| Formula | Space group | System | observed | Theory | Threshold energy for strong absorption (10 per micrometer) [eV] | Optical reflectivity at a wavelength of 589 nm [%] | RI at 589 nm | Imaginary part of the refractive index at 589 nm | RI at 193 nm | Imaginary part of the refractive index at 193 nm |
|---|---|---|---|---|---|---|---|---|---|---|
| barium molybdenum oxide (Ba<sub>3</sub>MoO<sub>6</sub>) | C2/m | - | - | PBEsol | 2.960 | 19.91 | 2.612 | 0.000 | 2.551 | 0.845 |
| PbGe<sub>3</sub>Te<sub>4</sub> | R3m | - | - | BEEF-vdW | 1.150 | 55.68 | 5.333 | 2.833 | 0.790 | 1.353 |
| PbMg2Cl6 | P-31m | +2.25% shear strain between [1-100] and [11-20] | - | HSE12s | 5.328 | 9.282 | 1.876 | 0.000 | 2.506 | 0.868 |
| anorpiment (As<sub>2</sub>S<sub>3</sub>) | P-1 | 1 GPa | As2S3 (amorphous) at ambient pressure: refractive index = 2.41 (infrared glass) | HSEsol | 3.169 | 23.46 | 2.878 | 0.000 | 2.317 | 2.044 |